Simulation summary

formula, space group, case, theory, remark, result, measured
Cs2TlAlF6, Fm-3m, -, r2SCAN+rVV10, -, net magnetic moment μ 0.00 μB per atom, -
ScCoP, Pnma, -, r2SCAN meta-GGA, -, volume 13.7 Å³/atom, -
triclinic CuWO4, P-1, -, r2SCAN meta-GGA, -, calculated E_gap 1.28 eV, band gap = 2.3 eV
CsLaTa2O7, Pmc21, -, r2SCAN meta-GGA, -, volume 15.7 Å³/atom, -
Zr12Sn2TcSiO32, C2, -, r2SCAN meta-GGA, the magnetic order is undecided, net magnetic moment μ 0.06 μB per atom, -
PbSn7Te8, R3m, -, r2SCAN+rVV10, -, net magnetic moment μ 0.00 μB per atom, -
Sc2TiC2Bi2, R-3m, -, r2SCAN+D4, -, B0 66 GPa, -
Zr32C31, Pm-3m, -, r2SCAN meta-GGA, -, B0 224 GPa, -
HoSc7Se2, Pma2, -, r2SCAN meta-GGA, -, volume 24.1 Å³/atom, -
Hf3SiO8, I-42m, -, r2SCAN+rVV10, -, elongation of the Wulff shape 1; equilibrium morphology flatness 1.08; area fraction of the dominant facet family in the Wulff shape 30 %; ⟨γ⟩_Wulff 1.86 J/m2; ΔEf (5 nm particle) -3.484 eV per atom; Wulff crystal sphericity 0.95, -
Hf15OsO32, P1, -, r2SCAN meta-GGA, -, shear modulus G 104 GPa; modulus of elasticity in tension 268 GPa, -
Ni3Ge2Si(100), P21/c, -, r2SCAN meta-GGA, -, r2SCAN-calculated hydrogen adsorption energy ΔE_H -0.20 eV; r2SCAN-calculated oxygen adsorption energy ΔE_O 0.60 eV; r2SCAN-calculated ΔΔE_ads(H − O) -0.80 eV, -
In2Cr3O12, Pbcn, -, r2SCAN meta-GGA, -, density ρ 3.47 g cm⁻³; energy relative to the most stable decomposition products -61 meV/atom; cohesion energy 4.69 eV per atom, -
ScNbFe3Ni, R3m, -, r2SCAN meta-GGA, -, density ρ 7.32 g cm⁻³; energy relative to the most stable decomposition products 68 meV/atom; cohesion energy 4.97 eV per atom; N(EF) 0.66 per eV per atom, -
Nb3WIr2Pt6, Pmm2, -, r2SCAN meta-GGA, -, formation energy -0.63 eV per atom, -
Zr4Ta9C11, P-1, -, r2SCAN meta-GGA, -, volume 12.6 Å³/atom, -
1T-MnO2, P-3m1, -, r2SCAN+U, -, net magnetic moment μ 1.00 μB per atom, -
Eu2RuH6, Fm-3m, -, r2SCAN+rVV10, -, density ρ 6.68 g cm⁻³; energy relative to the most stable decomposition products -208 meV/atom; cohesion energy 3.53 eV per atom, -
HfSiO, Cmcm, -, r2SCAN meta-GGA, -, net magnetic moment μ 0.00 μB per atom, -
CeTh3O8, Pm-3m, -, r2SCAN meta-GGA, -, density ρ 9.30 g cm⁻³; energy relative to the most stable decomposition products 7 meV/atom; cohesion energy 7.78 eV per atom, -
Mn2Co3Al, Cmmm, -, r2SCAN meta-GGA, -, "current spin polarisation (positive for majority spin) 86 %; lowest Drude plasma frequency in any crystal direction 2.34 eV; largest plasma energy ħω_p along any direction 3.70 eV; ρλ figure of merit 18.5 10⁻¹⁶ Ω m²; resistivity × electron MFP, best axis 14.5 10⁻¹⁶ Ω m²; ρλ along the worst axis 33.5 10⁻¹⁶ Ω m²", -
Hf2W3Al, R-3m, -, r2SCAN meta-GGA, -, density ρ 14.53 g cm⁻³; energy relative to the most stable decomposition products 96 meV/atom; cohesion energy 6.86 eV per atom; N(EF) 0.96 per eV per atom, -
PX-phase PbTiO3, -, -, r2SCAN+U, -, net magnetic moment μ 0.00 μB per atom, -
TaSbO5, Cc, -, HSE06 hybrid DFT, -, volume 11.8 Å³/atom, -
Ga3V5O12, I212121, -, r2SCAN+U, -, formation energy -2.38 eV per atom, -
Sr2FeScO5, Pmc21, -, r2SCAN+U, -, B0 120 GPa, -
KSc3O5, Cmcm, -, r2SCAN+rVV10, -, calculated E_gap 3.25 eV, -
RbTa22Nb4S4, P4/mmm, -, r2SCAN meta-GGA, -, volume 19.1 Å³/atom, -
FeCoGe2, P21, -, r2SCAN meta-GGA, -, formation energy 0.04 eV per atom, -
Ag2Hg2SiSeS4, P21, -, r2SCAN meta-GGA, -, calculated Eg^dir 1.02 eV, -
LaCo3Al3, P4/nmm, compare: mixture, PBEsol against the same mixture relaxed again, -, formation energy with respect to competing phases (PBEsol) 40 meV/atom, -
LiB6C, Amm2, -, r2SCAN meta-GGA, -, volume 7.6 Å³/atom, -